Relaxed structures from a DFT study of the ligand transfer F* + Htfac → tfac* + HF (tfac = trifluoroacetylacetonate), which hands tfac to a top Si atom (originally bonded to 3 O and 1 F) on α-cristobalite SiO2(101) with 4.9 F per nm²

They can include metastable forms and reference structures, such as a clean host or a free molecule. Learned potentials proposed many of the starting structures, and made any amorphous part.

A slab (C5F11H13O58Si32), relaxed in r2SCAN+rVV10 with the first 40 atoms held:
119
Lattice="12.8567 0 0 -2.0524 12.6918 0 0 0 25" pbc="T T F"
H 7.08 2.814 6
H 3.353 5.987 6
H -0.375 9.16 6
H 8.755 12.333 6
H 1.73 0.184 6.474
H 10.859 3.357 6.474
H 7.132 6.53 6.474
H 3.405 9.703 6.474
O 5.86 1.102 7.332
O 2.133 4.275 7.332
O 11.262 7.448 7.332
O 7.535 10.621 7.332
Si 6.589 2.542 7.355
Si 2.862 5.715 7.355
Si -0.866 8.888 7.355
Si 8.264 12.061 7.355
Si 2.254 0.295 7.843
O 9.267 0.518 7.774
Si 11.383 3.467 7.843
O 5.539 3.691 7.774
Si 7.656 6.64 7.843
O 1.812 6.864 7.774
Si 3.929 9.813 7.843
O 10.941 10.037 7.774
O 0 2.816 7.898
O 9.129 5.989 7.898
O 5.402 9.162 7.898
O 1.675 12.335 7.898
Si 5.232 0.017 8.345
O 2.383 1.84 8.29
Si 1.505 3.19 8.345
O 11.512 5.013 8.29
Si 10.634 6.363 8.345
O 7.785 8.186 8.29
Si 6.907 9.536 8.345
O 4.058 11.358 8.29
O 7.806 2.577 8.414
O 4.078 5.75 8.414
O 0.351 8.923 8.414
O 9.481 12.096 8.414
Si 9.104 1.719 8.845
Si 5.377 4.892 8.843
Si 1.649 8.064 8.847
Si 10.778 11.237 8.845
O 10.408 2.673 8.866
O 6.68 5.847 8.865
O 2.953 9.02 8.864
O -0.775 12.192 8.866
O 5.253 0.643 9.836
O 1.53 3.815 9.834
O 10.666 6.992 9.834
O 6.945 10.175 9.83
O 8.898 1.128 10.331
O 5.182 4.29 10.326
O 1.448 7.469 10.331
O 10.574 10.643 10.331
Si 4.691 0.368 11.324
O 0.229 2.106 11.321
Si 0.974 3.542 11.324
O 9.374 5.266 11.304
Si 10.11 6.705 11.319
O 5.63 8.443 11.257
Si 6.371 9.878 11.307
O 1.886 11.63 11.314
O 3.652 1.526 11.744
O -0.072 4.699 11.73
O 9.054 7.855 11.731
O 5.325 11.032 11.726
Si 9.503 1.271 11.823
Si 5.788 4.449 11.816
Si 2.049 7.625 11.827
Si -1.684 10.792 11.825
O 10.973 0.61 11.892
O 7.26 3.794 11.901
O 3.523 6.975 11.894
O -0.216 10.129 11.907
O 5.925 6.006 12.219
O 2.193 9.183 12.227
O -1.54 12.344 12.246
Si 12.48 0.99 12.31
O 9.65 2.821 12.254
Si 8.769 4.164 12.31
Si 5.036 7.343 12.277
Si 1.295 10.511 12.311
O 5.907 0.392 12.386
O 2.186 3.58 12.384
O 11.312 6.746 12.392
O 7.57 9.897 12.387
O 8.516 0.49 12.827
Si 3.492 2.74 12.8
O 4.806 3.665 12.818
Si -0.233 5.901 12.799
O 1.056 6.855 12.829
Si 8.885 9.062 12.788
O 10.178 10.017 12.828
Si 5.162 12.237 12.789
F 5.143 7.959 13.722
F 12.513 1.555 13.777
F 8.834 4.754 13.768
F 1.341 11.081 13.775
F 3.299 2.161 14.243
F -0.45 5.303 14.23
F 8.684 8.47 14.23
F 4.965 11.646 14.227
H 5.038 4.898 14.834
O 3.6 5.562 14.817
F 2.511 8.252 15.101
O 5.99 4.871 15.176
C 3.766 6.365 15.756
H 8.098 6.283 15.985
C 6.063 5.766 16.133
F 1.429 6.636 16.056
C 2.584 7.302 16.056
C 4.959 6.514 16.493
C 7.404 5.911 16.743
H 7.773 4.934 17.06
F 2.707 7.927 17.236
H 5.033 7.244 17.283
H 7.388 6.596 17.586

A slab (C5F11H13O58Si32), relaxed in r2SCAN+rVV10 with the first 40 atoms held:
119
Lattice="12.8567 0 0 -2.0524 12.6918 0 0 0 25" pbc="T T F"
H 7.08 2.814 6
H 3.353 5.987 6
H -0.375 9.16 6
H 8.755 12.333 6
H 1.73 0.184 6.474
H 10.859 3.357 6.474
H 7.132 6.53 6.474
H 3.405 9.703 6.474
O 5.86 1.102 7.332
O 2.133 4.275 7.332
O 11.262 7.448 7.332
O 7.535 10.621 7.332
Si 6.589 2.542 7.355
Si 2.862 5.715 7.355
Si -0.866 8.888 7.355
Si 8.264 12.061 7.355
Si 2.254 0.295 7.843
O 9.267 0.518 7.774
Si 11.383 3.467 7.843
O 5.539 3.691 7.774
Si 7.656 6.64 7.843
O 1.812 6.864 7.774
Si 3.929 9.813 7.843
O 10.941 10.037 7.774
O 0 2.816 7.898
O 9.129 5.989 7.898
O 5.402 9.162 7.898
O 1.675 12.335 7.898
Si 5.232 0.017 8.345
O 2.383 1.84 8.29
Si 1.505 3.19 8.345
O 11.512 5.013 8.29
Si 10.634 6.363 8.345
O 7.785 8.186 8.29
Si 6.907 9.536 8.345
O 4.058 11.358 8.29
O 7.806 2.577 8.414
O 4.078 5.75 8.414
O 0.351 8.923 8.414
O 9.481 12.096 8.414
Si 9.104 1.719 8.845
Si 5.377 4.892 8.843
Si 1.649 8.064 8.848
Si 10.779 11.237 8.845
O 10.408 2.673 8.866
O 6.681 5.847 8.865
O 2.952 9.02 8.864
O -0.775 12.192 8.866
O 5.254 0.643 9.836
O 1.53 3.815 9.835
O 10.666 6.993 9.833
O 6.945 10.174 9.83
O 8.898 1.128 10.331
O 5.182 4.292 10.326
O 1.45 7.467 10.331
O 10.575 10.643 10.331
Si 4.692 0.366 11.324
O 0.232 2.104 11.32
Si 0.975 3.54 11.324
O 9.377 5.265 11.303
Si 10.111 6.705 11.32
O 5.634 8.44 11.26
Si 6.372 9.877 11.307
O 1.888 11.628 11.315
O 3.651 1.523 11.744
O -0.072 4.696 11.734
O 9.055 7.853 11.732
O 5.325 11.029 11.728
Si 9.504 1.27 11.823
Si 5.789 4.446 11.816
Si 2.051 7.623 11.827
Si -1.682 10.79 11.825
O 10.974 0.609 11.89
O 7.262 3.793 11.896
O 3.525 6.973 11.895
O -0.215 10.128 11.906
O 5.926 6.003 12.224
O 2.195 9.181 12.226
O -1.538 12.343 12.247
Si 12.481 0.988 12.31
O 9.651 2.819 12.255
Si 8.77 4.162 12.309
Si 5.039 7.341 12.279
Si 1.297 10.508 12.311
O 5.908 0.391 12.385
O 2.188 3.578 12.384
O 11.314 6.746 12.391
O 7.573 9.898 12.386
O 8.518 0.488 12.826
Si 3.493 2.737 12.8
O 4.81 3.658 12.817
Si -0.231 5.9 12.8
O 1.059 6.853 12.829
Si 8.887 9.062 12.788
O 10.18 10.015 12.828
Si 5.163 12.236 12.789
F 5.146 7.958 13.724
F 12.512 1.555 13.776
F 8.832 4.752 13.767
F 1.343 11.077 13.776
F 3.301 2.159 14.243
F -0.451 5.307 14.233
F 8.685 8.47 14.23
F 4.966 11.648 14.229
H 5.049 4.867 14.838
O 3.615 5.545 14.816
F 2.532 8.229 15.075
O 5.999 4.833 15.184
C 3.787 6.349 15.754
H 8.106 6.27 16
C 2.612 7.298 16.048
C 6.078 5.73 16.139
F 1.455 6.635 16.074
C 4.979 6.488 16.494
C 7.419 5.868 16.749
H 7.801 4.887 17.035
F 2.749 7.945 17.215
H 5.059 7.221 17.28
H 7.4 6.531 17.61

A slab (C5F11H13O58Si32), relaxed in r2SCAN+rVV10 with the first 40 atoms held:
119
Lattice="12.8567 0 0 -2.0524 12.6918 0 0 0 25" pbc="T T F"
H 7.08 2.814 6
H 3.353 5.987 6
H -0.375 9.16 6
H 8.755 12.333 6
H 1.73 0.184 6.474
H 10.859 3.357 6.474
H 7.132 6.53 6.474
H 3.405 9.703 6.474
O 5.86 1.102 7.332
O 2.133 4.275 7.332
O 11.262 7.448 7.332
O 7.535 10.621 7.332
Si 6.589 2.542 7.355
Si 2.862 5.715 7.355
Si -0.866 8.888 7.355
Si 8.264 12.061 7.355
Si 2.254 0.295 7.843
O 9.267 0.518 7.774
Si 11.383 3.467 7.843
O 5.539 3.691 7.774
Si 7.656 6.64 7.843
O 1.812 6.864 7.774
Si 3.929 9.813 7.843
O 10.941 10.037 7.774
O 0 2.816 7.898
O 9.129 5.989 7.898
O 5.402 9.162 7.898
O 1.675 12.335 7.898
Si 5.232 0.017 8.345
O 2.383 1.84 8.29
Si 1.505 3.19 8.345
O 11.512 5.013 8.29
Si 10.634 6.363 8.345
O 7.785 8.186 8.29
Si 6.907 9.536 8.345
O 4.058 11.358 8.29
O 7.806 2.577 8.414
O 4.078 5.75 8.414
O 0.351 8.923 8.414
O 9.481 12.096 8.414
Si 9.104 1.719 8.845
Si 5.378 4.89 8.846
Si 1.648 8.065 8.844
Si 10.779 11.238 8.845
O 10.408 2.673 8.865
O 6.679 5.849 8.864
O 2.953 9.019 8.866
O -0.774 12.192 8.866
O 5.259 0.643 9.835
O 1.532 3.82 9.833
O 10.666 6.996 9.832
O 6.94 10.171 9.831
O 8.901 1.123 10.33
O 5.193 4.284 10.328
O 1.435 7.475 10.329
O 10.576 10.646 10.331
Si 4.695 0.383 11.323
O 0.211 2.12 11.311
Si 0.967 3.548 11.319
O 9.349 5.294 11.304
Si 10.098 6.724 11.317
O 5.607 8.482 11.302
Si 6.37 9.905 11.316
O 1.892 11.643 11.326
O 3.655 1.547 11.724
O -0.069 4.716 11.725
O 9.061 7.891 11.721
O 5.337 11.076 11.719
Si 9.504 1.289 11.821
Si 5.788 4.462 11.824
Si 2.044 7.634 11.818
Si -1.683 10.806 11.825
O 10.969 0.616 11.905
O 7.256 3.805 11.933
O 3.511 6.971 11.884
O -0.214 10.142 11.909
O 9.662 2.845 12.22
O 5.921 6.028 12.189
O 2.192 9.188 12.234
O -1.534 12.361 12.235
Si 12.478 1.002 12.309
Si 8.772 4.181 12.319
Si 5.021 7.351 12.287
Si 1.297 10.521 12.314
O 5.904 0.418 12.391
O 2.171 3.578 12.389
O 11.306 6.756 12.389
O 7.574 9.927 12.39
O 8.511 0.532 12.837
Si 3.488 2.748 12.794
O 4.785 3.696 12.822
Si -0.238 5.916 12.79
O 1.053 6.875 12.836
Si 8.887 9.086 12.793
O 10.181 10.041 12.835
Si 5.165 12.271 12.792
F 12.528 1.573 13.773
F 8.876 4.75 13.776
F 5.066 7.918 13.756
F 1.345 11.075 13.785
F 3.3 2.145 14.228
F -0.43 5.329 14.233
F 8.685 8.488 14.227
F 4.964 11.667 14.224
H 4.486 5.109 14.737
O 3.5 5.317 14.864
O 5.994 5.303 15.122
H 1.646 7.125 15.519
C 3.432 6.082 15.935
C 5.831 6.04 16.108
F 8.202 6.124 16.284
C 2.061 6.498 16.312
H 1.415 5.621 16.386
C 4.573 6.459 16.605
C 7.081 6.554 16.847
F 7.097 7.899 16.858
H 2.055 7.048 17.249
H 4.511 7.097 17.473
F 7.065 6.142 18.13

A slab (C5F10H12O58Si32), relaxed in r2SCAN+rVV10 with the first 40 atoms held:
117
Lattice="12.8567 0 0 -2.0524 12.6918 0 0 0 25" pbc="T T F"
H 7.08 2.814 6
H 3.353 5.987 6
H -0.375 9.16 6
H 8.755 12.333 6
H 1.73 0.184 6.474
H 10.859 3.357 6.474
H 7.132 6.53 6.474
H 3.405 9.703 6.474
O 5.86 1.102 7.332
O 2.133 4.275 7.332
O 11.262 7.448 7.332
O 7.535 10.621 7.332
Si 6.589 2.542 7.355
Si 2.862 5.715 7.355
Si -0.866 8.888 7.355
Si 8.264 12.061 7.355
Si 2.254 0.295 7.843
O 9.267 0.518 7.774
Si 11.383 3.467 7.843
O 5.539 3.691 7.774
Si 7.656 6.64 7.843
O 1.812 6.864 7.774
Si 3.929 9.813 7.843
O 10.941 10.037 7.774
O 0 2.816 7.898
O 9.129 5.989 7.898
O 5.402 9.162 7.898
O 1.675 12.335 7.898
Si 5.232 0.017 8.345
O 2.383 1.84 8.29
Si 1.505 3.19 8.345
O 11.512 5.013 8.29
Si 10.634 6.363 8.345
O 7.785 8.186 8.29
Si 6.907 9.536 8.345
O 4.058 11.358 8.29
O 7.806 2.577 8.414
O 4.078 5.75 8.414
O 0.351 8.923 8.414
O 9.481 12.096 8.414
Si 9.102 1.719 8.843
Si 5.377 4.893 8.843
Si 1.648 8.063 8.842
O 10.407 2.672 8.866
O 6.681 5.847 8.865
O 2.952 9.018 8.865
Si 10.782 11.235 8.851
O -0.777 12.198 8.863
O 5.253 0.65 9.834
O 1.539 3.84 9.823
O 10.664 6.989 9.836
O 6.933 10.163 9.835
O 8.876 1.132 10.327
O 5.178 4.302 10.33
O 1.441 7.444 10.317
O 10.629 10.625 10.337
Si 4.697 0.395 11.327
O 0.187 2.165 11.284
Si 0.959 3.581 11.303
O 9.344 5.322 11.348
Si 10.106 6.747 11.329
O 5.618 8.477 11.333
Si 6.37 9.907 11.325
O 1.89 11.661 11.336
O 3.665 1.563 11.739
O -0.069 4.755 11.707
O 9.081 7.929 11.723
O 5.333 11.077 11.723
Si 9.493 1.296 11.811
Si 5.78 4.467 11.821
Si 2.059 7.625 11.799
Si -1.654 10.84 11.841
O 10.957 0.627 11.86
O 7.247 3.801 11.907
O 3.523 6.949 11.881
O -0.189 10.185 12.009
O 9.652 2.852 12.218
O 5.934 6.023 12.229
O 2.223 9.185 12.157
O -1.539 12.414 12.162
Si 12.46 1.032 12.268
Si 8.755 4.182 12.319
Si 5.023 7.345 12.31
Si 1.349 10.524 12.341
O 5.914 0.434 12.387
O 2.164 3.601 12.374
O 11.315 6.786 12.398
O 7.578 9.95 12.392
O 8.515 0.535 12.839
Si 3.477 2.768 12.792
O 4.781 3.708 12.829
Si -0.228 5.942 12.79
O 1.069 6.889 12.835
Si 8.903 9.127 12.792
O 10.182 10.097 12.842
Si 5.165 12.276 12.792
F 12.453 1.626 13.728
F 8.801 4.717 13.797
F 5.047 7.897 13.782
F 1.563 11.005 13.816
F -0.42 5.328 14.221
F 8.708 8.525 14.227
F 4.966 11.681 14.229
O 3.255 2.109 14.265
O -0.443 12.604 14.81
F 2.972 4.814 14.904
C 2.741 2.531 15.424
C 1.345 0.495 15.844
C 3.253 3.892 15.854
F 4.587 3.875 15.999
C 1.9 1.822 16.186
H 10.869 11.627 16.55
C -1.649 12.61 16.867
H 12.402 0.584 16.99
F 2.715 4.311 16.999
H 1.596 2.271 17.122
H -1.16 12.542 17.842
